DFT results

Q: What does DFT-LDA give for rock-salt calcium monotelluride (Fm-3m)?
A: The longitudinal speed of sound in a polycrystal is 4.262 km/s, the transverse speed of sound in a polycrystal is 2.519 km/s and the elastic Debye temperature is 266.7 K.

Q: What does PET-MAD-S 1.6 (machine-learned potential) give for ordered Al0.5In0.25Ga0.25As0.5Sb0.5 (Pmm2)?
A: The longitudinal speed of sound in a polycrystal is 4.441 km/s, the transverse speed of sound in a polycrystal is 2.481 km/s and the elastic Debye temperature is 273.1 K.

Task: estimate the PET-OMAD-S (machine-learned potential) result for SnSiGe4C6 (Cm).
Answer: longitudinal speed of sound in a polycrystal 7.740 km/s, transverse speed of sound in a polycrystal 4.734 km/s and elastic Debye temperature 674.5 K

Q: What does PET-MAD-S 1.6 (machine-learned potential) give for Ga6As5N (P31m)?
A: The longitudinal speed of sound in a polycrystal is 5.037 km/s, the transverse speed of sound in a polycrystal is 2.936 km/s and the elastic Debye temperature is 354.6 K.